Task: estimate the DFT-PBEsol result for La2RhAu (R3m).
Answer: average DOS within approximately ±0.2 eV of the Fermi level 0.560 states/eV per atom, average electron speed at the Fermi level 3.235 10⁵ m/s, Voigt–Reuss–Hill shear modulus 20.61 GPa, Hill Young's modulus EH 56.11 GPa, C11 85.40 GPa and C12 53.75 GPa

Task: estimate the optB88-vdW result for Mg4IrPdGe2 (P-6m2).
Answer: average DOS within approximately ±0.2 eV of the Fermi level 0.182 states/eV per atom

Q: What does r²SCAN+SOC give for BaAgAu₂Zn (No. 119)?
A: The average DOS within approximately ±0.2 eV of the Fermi level is 0.417 states/eV per atom.

Task: estimate the TPSS result for V₃Mo (No. 63).
Answer: average DOS within approximately ±0.2 eV of the Fermi level 1.349 states/eV per atom

Q: What does HSEsol give for ZrNbWPd (No. 71) (+2% uniaxial strain along [010], other dimensions held)?
A: The average DOS within approximately ±0.2 eV of the Fermi level is 0.625 states/eV per atom, the E(ε) − E(0) is 5.627 meV/atom and the longitudinal stress in uniaxial tension (+) or compression (−) is 4.932 GPa.

Q: What does DFT (LDA) give for PdPtSi (No. 216)?
A: The average DOS within approximately ±0.2 eV of the Fermi level is 0.446 states/eV per atom and the average electron speed at the Fermi level is 6.414 10⁵ m/s.

Task: estimate the DFT-r2SCAN result for Ir₂ZnAl (No. 123).
Answer: average DOS within approximately ±0.2 eV of the Fermi level 0.222 states/eV per atom and average electron speed at the Fermi level 9.741 10⁵ m/s

Q: What does DFT-HSE06 give for Sn2AsTe (R-3m)?
A: The average DOS within approximately ±0.2 eV of the Fermi level is 0.481 states/eV per atom.

Q: What does DFT-HSE06 give for Mg5Zn (P-6m2)?
A: The average DOS within approximately ±0.2 eV of the Fermi level is 0.316 states/eV per atom.

Q: What does MS-B86bl give for WHfTaC3 (Imm2)?
A: The average DOS within approximately ±0.2 eV of the Fermi level is 0.325 states/eV per atom.

Q: What does DFT-PBEsol give for BaCaAg₂Sn₂ (No. 44) (-1.5% biaxial strain in the (100) plane)?
A: The average DOS within approximately ±0.2 eV of the Fermi level is 0.357 states/eV per atom, the E(ε) − E(0) is 2.887 meV/atom and the average in-plane stress (tensile positive) is -1.226 GPa.

Task: estimate the DFT-r2SCAN result for Ru₂AgGa₄ (No. 139).
Answer: average DOS within approximately ±0.2 eV of the Fermi level 0.410 states/eV per atom

Task: estimate the DFT-HSE06 result for TaNbWAg₃ (No. 6).
Answer: average DOS within approximately ±0.2 eV of the Fermi level 0.683 states/eV per atom

Q: What does SCAN+rVV10 give for MoPd₂ (No. 71)?
A: The average DOS within approximately ±0.2 eV of the Fermi level is 0.647 states/eV per atom and the average electron speed at the Fermi level is 4.803 10⁵ m/s.

Task: estimate the DFT-PBEsol result for La₂ScZn (No. 99).
Answer: average DOS within approximately ±0.2 eV of the Fermi level 1.200 states/eV per atom, average electron speed at the Fermi level 2.830 10⁵ m/s, Voigt–Reuss–Hill shear modulus 26.66 GPa, Hill Young's modulus EH 64.98 GPa, C11 76.56 GPa and C12 19.23 GPa

Task: estimate the rVV10 result for PtRuAl2 (Fm-3m).
Answer: average DOS within approximately ±0.2 eV of the Fermi level 0.344 states/eV per atom and average electron speed at the Fermi level 4.260 10⁵ m/s